We ran r2SCAN + spin-orbit coupling on stephanite (Ag$_{5}$SbS$_{4}$) (remark: The undoped crystal's own electrons and holes change the coefficient by 10 μV/K or more up to 10¹⁸ per cm³ at 900 K, and the second set's often at heavier doping and lower temperature too. Those values hang on the gap, and on giving electrons and holes the same relaxation time. r2SCAN usually makes a gap too narrow. HSE06 gives these bands a gap of 1.54 eV) and found that its undoped Seebeck coefficient with scattering by density of states (600 K) is -809 μV/K and its undoped Seebeck coefficient with scattering by density of states (900 K) is -535 μV/K.
We ran r2SCAN on BaRhV$_{2}$O$_{8}$ (P-3, no. 147) (remark: has imaginary modes; without LO-TO splitting) and found that its highest zone-center phonon is 936 cm⁻¹.